Computed values

We ran DFT (r2SCAN) on Be6B2O9 (C2) and found that its shear modulus is 162 GPa and its Young's modulus is 390 GPa.

We ran DFT (PBE) on ReP2 (Pnnm) and found that its theoretical band gap is 0.0 eV.

We ran r2SCAN+rVV10 on VOF2·H2O (Imm2) and found that its largest atomic moment is 0.71 μB, its magnetisation is 0.00 T and its lead of parallel spins over the best other order is -30 meV per magnetic atom.

When LaRhSi (P4/nmm) is calculated with r2SCAN+rVV10, the largest atomic moment is 0.06 μB, the magnetisation is 0.03 T, the size of the spin polarisation at Fermi level is 70 % and the lead of parallel spins over the best other order is 4.5 meV per magnetic atom.

We ran DFT (r2SCAN) on Rb2Mn2CrS4 (Ima2) and found that its largest atomic moment is 4.04 μB, its magnetisation is 0.00 T and its lead of parallel spins over the best other order is -290 meV per magnetic atom.

When FeS2O6F2 (C2) is calculated with r2SCAN+U, the volume is 14 Å³/atom.

When Lu2YFe3Al3 (R-3m) is calculated with DFT (PBEsol), the energy of formation is -0.3 eV/atom.

When BaSr2Bi2 (P-3m1) is calculated with DFT (PBE), the net moment is 0.0 μB/atom.

We ran mBJ on YCuTe2 (P3m1) and found that its theoretical excess of the least direct gap over the band gap in mBJ is 0.73 eV.

We ran DFT (r2SCAN) on BaPtSi (P-6m2) and found that its volume is 26 Å³/atom.

When perovskite NaOsO3 is calculated with r2SCAN with spin-orbit coupling, the canting angle is 1.87 ° and the weak moment per magnetic atom is 0.064 μB.

When Ca(OH)2 (P-3m1) is calculated with r2SCAN+D3, the density is 2.34 g/cm³ and the energy above competing phases is -41 meV/atom. When it is measured, the density is 2.2415 g/cm³ (portlandite (CdI2 type), 299 K, X-ray density).